First-principles data

Ag5Pt (space group #65) | r2SCAN | mean Bader charge (Pt): -0.49 e | mean Bader charge (Ag): 0.10 e
Al3Ba2Ge (space group #25) | r2SCAN | mean Bader charge (Ba): 1.21 e | mean Bader charge (Al): -0.11 e | mean Bader charge (Ge): -2.09 e
AlZnBa6 (space group #139) | r2SCAN | mean Bader charge (Ba): 0.51 e | mean Bader charge (Zn): -1.31 e | mean Bader charge (Al): -1.74 e
C13H11FO4 (space group #2) | r2SCAN+rVV10 | mean Bader charge (C): 0.35 e | mean Bader charge (H): 0.07 e | mean Bader charge (O): -1.18 e | mean Bader charge (F): -0.69 e
PdCoBiO6 (space group #163) | r2SCAN+U | mean Bader charge (Bi): 2.51 e | mean Bader charge (Co): 1.58 e | mean Bader charge (Pd): 1.59 e | mean Bader charge (O): -0.94 e
Ga2PdCa5 (space group #140) | r2SCAN | mean Bader charge (Ca): 1.26 e | mean Bader charge (Pd): -2.55 e | mean Bader charge (Ga): -1.89 e
NiPtAu2 (space group R3m) | r2SCAN | mean Bader charge (Ni): 0.45 e | mean Bader charge (Pt): -0.25 e | mean Bader charge (Au): -0.10 e
C19H10ClNO4 (space group #9) | r2SCAN+rVV10 | mean Bader charge (C): 0.26 e | mean Bader charge (H): 0.14 e | mean Bader charge (O): -1.18 e | mean Bader charge (N): -1.33 e | mean Bader charge (Cl): -0.21 e
BiMg2Na2As (space group #99) | r2SCAN+rVV10 | mean Bader charge (Na): 0.83 e | mean Bader charge (Mg): 1.54 e | mean Bader charge (Bi): -2.33 e | mean Bader charge (As): -2.41 e
PdCuZn6 (space group R-3m) | r2SCAN | mean Bader charge (Pd): -0.69 e | mean Bader charge (Cu): -0.24 e | mean Bader charge (Zn): 0.16 e
SnGaAu4Sb2 (space group #139) | r2SCAN | mean Bader charge (Au): -0.64 e | mean Bader charge (Ga): 0.63 e | mean Bader charge (Sn): 0.76 e | mean Bader charge (Sb): 0.58 e
MnTi4N5 (space group I4/mmm) | r2SCAN | mean Bader charge (Mn): 1.43 e | mean Bader charge (Ti): 1.87 e | mean Bader charge (N): -1.78 e
FeCo2Ir9 (space group P4/mmm) | r2SCAN | mean Bader charge (Fe): 0.92 e | mean Bader charge (Co): 0.64 e | mean Bader charge (Ir): -0.25 e
Rb2CeAcS4 (space group P2/m) | r2SCAN+rVV10 | mean Bader charge (Rb): 0.80 e | mean Bader charge (Ce): 1.90 e | mean Bader charge (Ac): 2.06 e | mean Bader charge (S): -1.39 e
ZnCdRb2P2 (space group #187) | r2SCAN+rVV10 | mean Bader charge (Rb): 0.75 e | mean Bader charge (Cd): 0.37 e | mean Bader charge (Zn): 0.46 e | mean Bader charge (P): -1.16 e
PuYCsI6 (space group #149) | r2SCAN+U | mean Bader charge (Cs): 0.86 e | mean Bader charge (Y): 1.97 e | mean Bader charge (Pu): 1.47 e | mean Bader charge (I): -0.72 e
PdK2P2S6 (space group #62) | r2SCAN+rVV10 | mean Bader charge (K): 0.85 e | mean Bader charge (Pd): 0.32 e | mean Bader charge (P): 1.44 e | mean Bader charge (S): -0.82 e
FrBe2BO3F2 (space group #155) | r2SCAN | mean Bader charge (Fr): 0.95 e | mean Bader charge (Be): 1.77 e | mean Bader charge (B): 2.42 e | mean Bader charge (O): -1.69 e | mean Bader charge (F): -0.92 e
Al3Au2RhZr2Hf (space group #38) | r2SCAN | mean Bader charge (Hf): 1.72 e | mean Bader charge (Zr): 1.67 e | mean Bader charge (Rh): -3.61 e | mean Bader charge (Au): -2.92 e | mean Bader charge (Al): 1.47 e
CuZnPdO4 (space group Imma) | r2SCAN+U | mean Bader charge (Cu): 1.23 e | mean Bader charge (Zn): 1.35 e | mean Bader charge (Pd): 1.50 e | mean Bader charge (O): -1.02 e
RbTaTe3 (space group P63/mmc) | r2SCAN+rVV10 | mean Bader charge (Rb): 0.82 e | mean Bader charge (Ta): 1.42 e | mean Bader charge (Te): -0.75 e
CuPtTe4 (space group P2/m) | r2SCAN+rVV10 | mean Bader charge (Cu): 0.20 e | mean Bader charge (Pt): -0.45 e | mean Bader charge (Te): 0.06 e
Sc3SbN2 (space group #194) | r2SCAN | mean Bader charge (Sc): 1.68 e | mean Bader charge (Sb): -1.08 e | mean Bader charge (N): -1.98 e
NbTi (space group #11) | r2SCAN | mean Bader charge (Ti): 0.52 e | mean Bader charge (Nb): -0.52 e